First-principles data

Task: estimate the PBEsol result for a (100)-oriented PtGaSi surface (P4/nmm, tetragonal) (10.3 Å thick film) (remark: doubtful).
Answer: N(E) within ~0.2 eV of EF 0.382 states/eV per atom

Q: What does HISS give for a (111) slab of Mg3Ga (roughly 12 Å in thickness, outermost Ga sites occupied by Y)?
A: The N(E) within ~0.2 eV of EF is 0.543 states/eV per atom.

Q: What does EV93 give for a neutral Ge interstitial in Zn3In2Ge3N8 (Cmm2) (32-atom cell)?
A: The N(E) within ~0.4 eV of EF is 0.129 states/eV per atom.

Q: What does HSE06 give for Nb substituting for Zr in C15 ZrMo2 (Fd-3m) (1 in 8)?
A: The N(E) within ~0.4 eV of EF is 0.379 states/eV per atom.

Task: estimate the PBEsol result for Si_{Ge} in Zr2TiGeO8 (P2, monoclinic) (1/4 substitution).
Answer: energy of substitution -2.67 eV

Q: What does MS1 give for Zr_{V} (site 1 of 2) in InVO4-I (1/4 substitution) (remark: doubtful: it includes the strain energy of another functional's geometry)?
A: The energy of substitution is -0.30 eV.

Q: What does r²SCAN+SOC give for a (110)-oriented Ca2PtAs2 surface (C2/m, monoclinic) (7.9 Å thick film)?
A: The computed Eg is 0.00 eV.

Q: What does HSE06 give for Ba2CaLa3Ge3Sn3 (C2, monoclinic) (remark: doubtful: it includes the strain energy of another functional's geometry)?
A: The mixing energy relative to CaLaGeSn and BaLaGeSn in the Amm2 structure is 14.80 meV/atom.

Task: estimate the r2SCAN result for a (110)-oriented Au6InSn3 surface (Cmc2_1, orthorhombic) (13.9 Å thick film).
Answer: N(E) within ~0.2 eV of EF 0.344 states/eV per atom

Task: estimate the WC result for a (111)-oriented Ba2Sr6Au surface (Fm-3m, cubic) (21.1 Å thick film).
Answer: computed Eg 0.00 eV

Q: What does PBEsol give for Zr3Au2In (P4/mmm, tetragonal)?
A: The V/N is 19.7 Å³ per atom.

Q: What does SevenNet-l3i5 (machine-learned potential) give for neutral v_{Cd} (next to 1 S and 3 Se) in Cd2ZnS2Se (P3m1, trigonal) (24-atom supercell, referenced to the pure elements)?
A: The E_f is 2.63 eV.

Task: estimate the MACE-MPA-0 (machine-learned potential) result for neutral v_{Y} (next to 3 Sc and 9 Y) in Y3Sc2 (R-3m, rhombohedral) (Y-rich environment, 35 atoms per supercell).
Answer: E_f 1.59 eV

Task: estimate the PBEsol result for Fe_{Co} in CoV (Pm-3m, cubic) (1/16 substitution).
Answer: N(E) within ~0.4 eV of EF 1.239 states/eV per atom, spin polarisation near the Fermi level 41.74 %, total magnetic moment per cell 28.41 μB and largest single-site spin moment (m_max) 1.234 μB

Task: estimate the r²SCAN+rVV10 result for KLiRhF6 (P312) (remark: doubtful: the run may have ended in a false, metastable or unconverged electronic or spin state).
Answer: largest single-site spin moment (m_max) 0.700 μB

Q: What does HSE06 give for neutral Y_{Te} in Y6RhTe2 (P31m, trigonal) (27-atom supercell, referenced to the pure elements) (remark: doubtful: it includes the strain energy of another functional's geometry)?
A: The E_f is 3.89 eV.

Task: estimate the HSE12 result for a (100)-oriented KNa2P surface (Pmmn, orthorhombic) (19.6 Å thick film).
Answer: electron affinity 2.72 eV

Q: What does HSE06 give for Mg2Rh2Si (P4/mbm, tetragonal)?
A: The N(E) within ~0.4 eV of EF is 0.316 states/eV per atom.

Q: What does r2SCAN give for a vanadium-for-W substitution in Al2WO6 (P4_2/mnm, tetragonal) (1/4 substitution)?
A: The cell parameter a is 4.472 Å, the length of lattice vector c is 8.566 Å, the mean distance between the dopant and its 6 nearest neighbours is 1.878 Å and the relative change in volume per atom is -1.054 %.

Task: estimate the HSE06 result for ScCu5 (P6/mmm, hexagonal).
Answer: N(E) within ~0.4 eV of EF 0.420 states/eV per atom, Hill shear modulus 45.81 GPa, E_VRH 120.7 GPa, elastic constant C11 175.3 GPa, elastic constant C12 76.59 GPa and elastic constant C13 71.95 GPa

Task: estimate the LDA result for a (110)-oriented tetragonal MgF2 surface (13.1 Å thick film).
Answer: electron affinity 3.15 eV

Q: What does PBEsol give for a neutral Cu vacancy (site 2 of 4) in Cu9ZnGa2 (P4/mmm) (48-atom cell)?
A: The N(E) within ~0.4 eV of EF is 0.299 states/eV per atom.

Task: estimate the r2SCAN result for the (001) surface of Ru2GeSi (P21) (4.8 Å film).
Answer: γ_surf 2.19 J m-2

Q: What does r²SCAN+SOC give for Ti3Ir (Immm, orthorhombic) (remark: doubtful: it includes the strain energy of another functional's geometry)?
A: The formation enthalpy is -0.62 eV/atom.

Q: What does r2SCAN give for a (100)-oriented TaP surface (I4_1md, tetragonal) (8.3 Å thick film)?
A: The γ_surf is 2.97 J m-2.

Q: What does r2SCAN give for a (10-10)-oriented Rb3K2AgSb2 surface (R-3m, rhombohedral) (8.7 Å thick film)?
A: The mean nearest-neighbour (NN) spacing is 3.189 Å, the separation of the film's two opposite outermost atomic planes is 9.780 Å and the shortest interatomic distance is 2.587 Å.

Q: What does PET-OMAD-S (machine-learned potential) give for Al2SiTe (I-42d, tetragonal)?
A: The V/N is 26.1 Å³ per atom.

Q: What does rSCAN give for Sb substituting for P (site 1 of 4) in Ga3Al2NP4 (Cm) (1 in 12)?
A: The computed largest spacing between adjacent energy levels near the Fermi level is 0.948 eV and the computed ε(lowest unoccupied) − ε(highest occupied) is 0.948 eV.

Task: estimate the HISS result for the (010) surface of HfTiNi2 (P21/m) (4.0 Å film).
Answer: N(E) within ~0.2 eV of EF 0.690 states/eV per atom

Q: What does r2SCAN give for a (010)-oriented Ta5Mo surface (Cmmm, orthorhombic) (20.8 Å thick film)?
A: The mean nearest-neighbour (NN) spacing is 2.782 Å, the separation of the film's two opposite outermost atomic planes is 18.50 Å and the shortest interatomic distance is 2.717 Å.

Q: What does PET-MAD-S 1.6 (machine-learned potential) give for a neutral Au-on-Nb antisite in Nb2Pt9Au (P4/mmm) (24-atom cell, from the pure elements)?
A: The E_f is 2.78 eV.

Q: What does MS1 give for Mo3ReS6Se2 (Pmm2, orthorhombic)?
A: The N(E) within ~0.4 eV of EF is 0.270 states/eV per atom.